When Cl on O's site in beta-Ga2O3 in C2/m (threefold (two octahedral Ga neighbors) O site, charge +1) is calculated with GGA-PBEsol, the distance from Cl to Ga (the nearest Ga) is 2.28 Å, the stretching force constant between Cl and Ga (the nearest Ga) is 5.0 eV/Å², the distance from Cl to Ga (the 2nd to 3rd nearest Ga) is 2.38 Å and the stretching force constant between Cl and Ga (the 2nd to 3rd nearest Ga) is 3.1 eV/Å².